First-principles data

Compound  Theory  Remark  Enthalpy of reaction at 298 K [kJ mol⁻¹]
the gas-phase ligand exchange Pt(CH3)2(CO)2 + AlH3 → PtH(CH3)(CO)2 + AlH2(CH3)  r2SCAN-D4//ωB97X-D3(BJ)  not checked against measurements  -46.4
gas-phase reaction of SiF2(CH3)(N(CH3)2) with HF giving SiF3N(CH3)2 and CH4  r2SCAN-D4//ωB97X-D3(BJ)  -  -149.8